{"compound": "wurtzite AlN", "system": "complex of an O atom occupying a N lattice site and a Ti atom occupying an Al lattice site, charge +1, spin 1/2, about Cs symmetry, nucleus: Ti with 3 N at 1.94 to 2.07 Å and 1 O at 2.10 Å, part of the defect and with the most spin", "method": "PBEsol on HSE06 geometries", "remark": "transition-metal guests' couplings missed their lab check; much of the isotropic part may be the PAW potential's error; the orbital term is left out, and may be large", "isotropic part of the ⁴⁷Ti hyperfine tensor [MHz]": 29.2}
{"compound": "monoclinic ZrO₂", "space_group": "P2₁/c", "system": "complex of a N atom occupying an O lattice site and a Ti atom occupying a Zr lattice site, charge +2, spin 1/2, on the O site with 3 Zr at a mean 2.09 Å, about C1 symmetry, nucleus: Ti with 6 O at 1.92 to 2.28 Å and 1 N at 2.02 Å, part of the defect, 2.02 Å from the atom with the most spin", "method": "HSE06", "remark": "transition-metal guests' couplings missed their lab check; much of the isotropic part may be the PAW potential's error; the orbital term is left out, and may be large", "isotropic part of the ⁴⁷Ti hyperfine tensor [MHz]": 1.19}
{"compound": "rutile TiO2", "space_group": "P42/mnm", "system": "Al on Ti's site next to F on O's site, charge +1, spin 1/2, about C1 symmetry, nucleus: Ti with 6 O at 1.86 to 2.16 Å, 2.16 Å from the atom with the most spin", "method": "HSE06", "isotropic part of the ⁴⁷Ti hyperfine tensor [MHz]": 2.89, "⁴⁷Ti anisotropic hyperfine coupling b (A∥ = a + 2b) [MHz]": -0.15, "CQ(⁴⁷Ti) [MHz]": -20.7, "η": 0.74, "spin density integrated over the atom's Voronoi cell [electrons]": -0.019, "integrated s spin density inside the atomic PAW sphere [electrons]": -0.001}
{"compound": "beta-Ga2O3", "space_group": "C2/m", "system": "Ti on Ga's site, charge 0, spin 1/2, on the Ga site with 6 O at a mean 2.00 Å, about Cs symmetry, nucleus: Ti with 6 O at 1.96 to 2.14 Å, part of the defect and with the most spin", "method": "r2SCAN on HSE06 geometries", "remark": "transition-metal guests' couplings missed their lab check; much of the isotropic part may be the PAW potential's error; the orbital term is left out, and may be large; in a test radical the isotropic part was over 25% off the all-electron value", "isotropic part of the ⁴⁷Ti hyperfine tensor [MHz]": 18.6}